Calculated properties

Cs2BaThS4 (space group P2/m, No. 10), calculated at 300 K by r2SCAN+rVV10 → cutoff frequency for 50% of the phonon heat transport 46 1/cm, cutoff frequency for 90% of the phonon heat transport 107 1/cm
olivine-type NaErGeO4, calculated at 300 K by DFT-r2SCAN → cutoff frequency for 50% of the phonon heat transport 53 1/cm, cutoff frequency for 90% of the phonon heat transport 127 1/cm
calcium ferrite (space group Pnma, No. 62), calculated at 600 K by r2SCAN+U → cutoff frequency for 50% of the phonon heat transport 99 1/cm, cutoff frequency for 90% of the phonon heat transport 250 1/cm
FeSi4P4 (space group P1, No. 1), calculated at 300 K by DFT-r2SCAN → cutoff frequency for 50% of the phonon heat transport 108 1/cm, cutoff frequency for 90% of the phonon heat transport 204 1/cm
Ga4V2O9 (space group P-3c1, No. 165), calculated at 300 K by r2SCAN+U → cutoff frequency for 50% of the phonon heat transport 82 1/cm, cutoff frequency for 90% of the phonon heat transport 202 1/cm
sarcopside-type nickel(II) phosphate, calculated at 300 K by r2SCAN+U → cutoff frequency for 50% of the phonon heat transport 73 1/cm, cutoff frequency for 90% of the phonon heat transport 150 1/cm
uranium nitride chloride (space group P4/nmm, No. 129), calculated at 600 K by DFT-r2SCAN → cutoff frequency for 50% of the phonon heat transport 91 1/cm, cutoff frequency for 90% of the phonon heat transport 456 1/cm
Ba3Fe2PdO9 (space group P-3m1, No. 164), calculated at 300 K by r2SCAN+U → cutoff frequency for 50% of the phonon heat transport 66 1/cm, cutoff frequency for 90% of the phonon heat transport 192 1/cm
CaFeO2 (space group P-421m), at 600 K by r2SCAN+U → cutoff frequency for 50% of the phonon heat transport 79 1/cm, cutoff frequency for 90% of the phonon heat transport 274 1/cm
Zn2AlO2N (space group Cmc21), at 600 K by DFT-r2SCAN → cutoff frequency for 50% of the phonon heat transport 68 1/cm, cutoff frequency for 90% of the phonon heat transport 133 1/cm
sodium aluminum molybdate (space group C2/c, No. 15), calculated at 300 K by DFT-r2SCAN → cutoff frequency for 50% of the phonon heat transport 68 1/cm, cutoff frequency for 90% of the phonon heat transport 338 1/cm
AlCrSe3 (space group Pnma), at 600 K by DFT-r2SCAN → cutoff frequency for 50% of the phonon heat transport 46 1/cm, cutoff frequency for 90% of the phonon heat transport 97 1/cm
HfNiSi (space group F-43m), at 600 K by DFT-r2SCAN → cutoff frequency for 50% of the phonon heat transport 48 1/cm, cutoff frequency for 90% of the phonon heat transport 109 1/cm
YSi3 (space group I4/mmm, No. 139), calculated at 600 K by DFT-r2SCAN → cutoff frequency for 50% of the phonon heat transport 67 1/cm, cutoff frequency for 90% of the phonon heat transport 176 1/cm
Cs4Co3F10 (space group P-1, No. 2), calculated at 300 K by r2SCAN+U → cutoff frequency for 50% of the phonon heat transport 29 1/cm, cutoff frequency for 90% of the phonon heat transport 148 1/cm
Rb2Si2S5 (space group C2/c, No. 15), calculated at 300 K by r2SCAN+rVV10 → cutoff frequency for 50% of the phonon heat transport 24 1/cm, cutoff frequency for 90% of the phonon heat transport 68 1/cm
La3InO6 (space group Cmc21), at 600 K by DFT-r2SCAN → cutoff frequency for 50% of the phonon heat transport 47 1/cm, cutoff frequency for 90% of the phonon heat transport 140 1/cm
Sr4CaO5 (space group I4/m, No. 87), calculated at 300 K by DFT-r2SCAN → cutoff frequency for 50% of the phonon heat transport 49 1/cm, cutoff frequency for 90% of the phonon heat transport 125 1/cm
MgBeO2 (space group Pna21), at 300 K by DFT-r2SCAN → cutoff frequency for 50% of the phonon heat transport 110 1/cm, cutoff frequency for 90% of the phonon heat transport 319 1/cm
MgS (space group R3m), at 600 K by DFT-r2SCAN → cutoff frequency for 50% of the phonon heat transport 95 1/cm, cutoff frequency for 90% of the phonon heat transport 181 1/cm
VWSe2S2 (space group P-6m2, No. 187), calculated at 600 K by r2SCAN+rVV10 → cutoff frequency for 50% of the phonon heat transport 91 1/cm, cutoff frequency for 90% of the phonon heat transport 138 1/cm
YWB4 (space group Pbam, No. 55), calculated at 300 K by DFT-r2SCAN → cutoff frequency for 50% of the phonon heat transport 92 1/cm, cutoff frequency for 90% of the phonon heat transport 152 1/cm
Cu2HgSiSe4 (space group I-42m), at 300 K by DFT-r2SCAN → cutoff frequency for 50% of the phonon heat transport 22 1/cm, cutoff frequency for 90% of the phonon heat transport 75 1/cm
BaMn(PO4)F2 (space group P2_1/c, No. 14), calculated at 300 K by r2SCAN+U → cutoff frequency for 50% of the phonon heat transport 58 1/cm, cutoff frequency for 90% of the phonon heat transport 315 1/cm
PbFCl-type NdSF, calculated at 600 K by DFT-r2SCAN → cutoff frequency for 50% of the phonon heat transport 68 1/cm, cutoff frequency for 90% of the phonon heat transport 174 1/cm
ε-Cu3Sn (space group Cmcm, No. 63), calculated at 300 K by DFT-r2SCAN → cutoff frequency for 50% of the phonon heat transport 51 1/cm, cutoff frequency for 90% of the phonon heat transport 150 1/cm
Cr2UO6 (space group P-31m, No. 162), calculated at 300 K by r2SCAN+U → cutoff frequency for 50% of the phonon heat transport 81 1/cm, cutoff frequency for 90% of the phonon heat transport 230 1/cm
SrAl2C2 (space group P-3m1), at 600 K by DFT-r2SCAN → cutoff frequency for 50% of the phonon heat transport 97 1/cm, cutoff frequency for 90% of the phonon heat transport 340 1/cm
Cd2SeS (space group P-4m2, No. 115), calculated at 300 K by r2SCAN+rVV10 → cutoff frequency for 50% of the phonon heat transport 27 1/cm, cutoff frequency for 90% of the phonon heat transport 61 1/cm
Sr2Zr3O8 (space group C2/m, No. 12), calculated at 600 K by DFT-r2SCAN → cutoff frequency for 50% of the phonon heat transport 57 1/cm, cutoff frequency for 90% of the phonon heat transport 169 1/cm
CoBO3 (space group R-3c, No. 167), calculated at 600 K by r2SCAN+U → cutoff frequency for 50% of the phonon heat transport 146 1/cm, cutoff frequency for 90% of the phonon heat transport 328 1/cm
Sr2VO4Cl (space group Pbcm, No. 57), calculated at 300 K by DFT-r2SCAN → cutoff frequency for 50% of the phonon heat transport 57 1/cm, cutoff frequency for 90% of the phonon heat transport 178 1/cm